Computed values

r2SCAN+rVV10 gives Ga3AuSc2 (P3m1) an average DOS within approximately ±0.2 eV of the Fermi level of 0.227 states/eV per atom. vdW-DF2 predicts that Nb4W (C2/m) has an average DOS within approximately ±0.2 eV of the Fermi level of 1.327 states/eV per atom. HSE06 predicts that L12-ordered NiPt3 (remark: doubtful: the run may have ended in a false, metastable or unconverged electronic or spin state) has an average DOS within approximately ±0.2 eV of the Fermi level of 0.744 states/eV per atom, a spin polarization near the Fermi level of -43.38 % and a max. atomic spin moment ms of 1.328 μB. vdW-DF2 predicts that Pt2LaSrP2 (P-3m1) has an average DOS within approximately ±0.2 eV of the Fermi level of 0.219 states/eV per atom.